Crystal  Space group  Method  Result
La3Au4Ga2 intermetallic  C2/m  DFT (r2SCAN)  ε2 at 0.5 eV excluding the intraband (Drude) term 63; ε2 at 0.75 eV excluding the intraband (Drude) term 52; ε2 at 1 eV excluding the intraband (Drude) term 39; ε2 at 1.25 eV excluding the intraband (Drude) term 29; ε2 at 1.5 eV excluding the intraband (Drude) term 22; ε2 at 2 eV excluding the intraband (Drude) term 14
Ca8Rh3Ag2 intermetallic  Cmmm  DFT (r2SCAN)  ε2 at 3 eV excluding the intraband (Drude) term 5.6; ε2 at 5 eV excluding the intraband (Drude) term 4.6
Ca2Sn2Bi  P4/mbm  r2SCAN+rVV10  ε2 at 0.5 eV excluding the intraband (Drude) term 21; ε2 at 0.75 eV excluding the intraband (Drude) term 19; ε2 at 1 eV excluding the intraband (Drude) term 21; ε2 at 1.25 eV excluding the intraband (Drude) term 32; ε2 at 1.5 eV excluding the intraband (Drude) term 36; ε2 at 2 eV excluding the intraband (Drude) term 20
magnesium palladium selenide (MgPd7Se2)  I4/mmm  DFT (r2SCAN)  ε2 at 0.5 eV excluding the intraband (Drude) term 48; ε2 at 0.75 eV excluding the intraband (Drude) term 37; ε2 at 1 eV excluding the intraband (Drude) term 32; ε2 at 1.25 eV excluding the intraband (Drude) term 36; ε2 at 1.5 eV excluding the intraband (Drude) term 32; ε2 at 2 eV excluding the intraband (Drude) term 22
La5Sn3P  P63/mcm  DFT (r2SCAN)  ε2 at 0.5 eV excluding the intraband (Drude) term 25; ε2 at 0.75 eV excluding the intraband (Drude) term 28; ε2 at 1 eV excluding the intraband (Drude) term 27; ε2 at 1.25 eV excluding the intraband (Drude) term 16; ε2 at 1.5 eV excluding the intraband (Drude) term 13; ε2 at 2 eV excluding the intraband (Drude) term 16
Sc3Ni2Ga3 intermetallic  P-62m  DFT (r2SCAN)  ε2 at 0.5 eV excluding the intraband (Drude) term 70; ε2 at 0.75 eV excluding the intraband (Drude) term 43; ε2 at 1 eV excluding the intraband (Drude) term 49; ε2 at 1.25 eV excluding the intraband (Drude) term 28; ε2 at 1.5 eV excluding the intraband (Drude) term 28; ε2 at 2 eV excluding the intraband (Drude) term 16
TiNbGeC  P-6m2  DFT (r2SCAN)  ε2 at 3 eV excluding the intraband (Drude) term 15; ε2 at 5 eV excluding the intraband (Drude) term 13
MgNiPt2 intermetallic  Cmmm  DFT (r2SCAN)  ε2 at 0.5 eV excluding the intraband (Drude) term 65; ε2 at 0.75 eV excluding the intraband (Drude) term 46; ε2 at 1 eV excluding the intraband (Drude) term 37; ε2 at 1.25 eV excluding the intraband (Drude) term 27; ε2 at 1.5 eV excluding the intraband (Drude) term 23; ε2 at 2 eV excluding the intraband (Drude) term 18
Eu5Cd2Sb5F  Cmcm  r2SCAN+rVV10  ε2 at 3 eV excluding the intraband (Drude) term 15; ε2 at 5 eV excluding the intraband (Drude) term 7.1
CuAl intermetallic  C2/m  DFT (r2SCAN)  ε2 at 0.5 eV excluding the intraband (Drude) term 43; ε2 at 0.75 eV excluding the intraband (Drude) term 41; ε2 at 1 eV excluding the intraband (Drude) term 34; ε2 at 1.25 eV excluding the intraband (Drude) term 33; ε2 at 1.5 eV excluding the intraband (Drude) term 37; ε2 at 2 eV excluding the intraband (Drude) term 38
Sr2CaPdPt6B2  R-3m  DFT (r2SCAN)  ε2 at 0.5 eV excluding the intraband (Drude) term 46; ε2 at 0.75 eV excluding the intraband (Drude) term 41; ε2 at 1 eV excluding the intraband (Drude) term 41; ε2 at 1.25 eV excluding the intraband (Drude) term 36; ε2 at 1.5 eV excluding the intraband (Drude) term 37; ε2 at 2 eV excluding the intraband (Drude) term 15
Mg3Zr2In3 intermetallic  Pmmm  DFT (r2SCAN)  ε2 at 3 eV excluding the intraband (Drude) term 12; ε2 at 5 eV excluding the intraband (Drude) term 12